## monoclinic Mn2CoNiP2 (P21/m, #11), substitutional Fe impurity at the Mn site (FeMn) (site 1 of 2), 12.5% Fe doping
DFT-PBEsol results
cell parameter a: 5.758 Å
unit cell dimension b: 3.418 Å
unit cell dimension c: 6.598 Å
⟨d⟩ from the doped site to its 13 NNs: 2.591 Å
relative change in mean atomic volume: -0.431 %

## trigonal Ge7Si9 (P3m1, #156)
DFT-PBE results
cell parameter a: 3.939 Å
unit cell dimension c: 26.04 Å